Ti3Au4Al [I4/mmm] | r2SCAN meta-GGA | electronic density of states N(E<sub>F</sub>) with SO coupling 0.44 per eV per atom
ThRh<sub>2</sub>Ga [P6<sub>3</sub>/mmc] | r2SCAN meta-GGA | electronic density of states N(E<sub>F</sub>) with SO coupling 0.57 per eV per atom
Ba<sub>4</sub>AgTlI<sub>2</sub> [P2/m] | r2SCAN+rVV10 | electronic density of states N(E<sub>F</sub>) with SO coupling 0.55 per eV per atom
Sc5Sb4Se [Immm] | r2SCAN meta-GGA | electronic density of states N(E<sub>F</sub>) with SO coupling 0.27 per eV per atom
YMgSn<sub>3</sub> [Pbcm] | r2SCAN meta-GGA | electronic density of states N(E<sub>F</sub>) with SO coupling 0.43 per eV per atom
Cr<sub>3</sub>RhIr<sub>2</sub> [Imma] | r2SCAN meta-GGA | electronic density of states N(E<sub>F</sub>) with SO coupling 1.16 per eV per atom | atomization energy per atom with SOC 4.96 eV per atom
La<sub>2</sub>PtCu<sub>3</sub>Al<sub>4</sub> [P-4m2] | r2SCAN meta-GGA | electronic density of states N(E<sub>F</sub>) with SO coupling 0.65 per eV per atom | atomization energy per atom with SOC 4.48 eV per atom
LaIrSn [Pnma] | r2SCAN meta-GGA | electronic density of states N(E<sub>F</sub>) with SO coupling 0.56 per eV per atom